{"compound": "tungsten (W)", "space_group": "Pm-3n, no. 223", "system": "Mo in solid solution", "method": "PBEsol on r2SCAN geometries", "remark": "the same calculation in r2SCAN missed its lab check on differences between solutes", "activation energy for vacancy-mediated diffusion at equilibrium, referenced to the most stable site [eV]": 6.49}
{"compound": "zirconium (Zr)", "space_group": "P6_3/mmc, no. 194", "system": "Mg in solid solution", "method": "r²SCAN", "remark": "this method missed its lab check on differences between solutes", "activation energy for vacancy-mediated diffusion at equilibrium, referenced to the most stable site [eV]": 3.08}
{"compound": "copper (Cu)", "space_group": "Fm-3m, no. 225", "system": "Bi in solid solution", "method": "PBEsol on r2SCAN geometries", "remark": "the same calculation in r2SCAN missed its lab check on differences between solutes", "activation energy for vacancy-mediated diffusion at equilibrium, referenced to the most stable site [eV]": 1.53}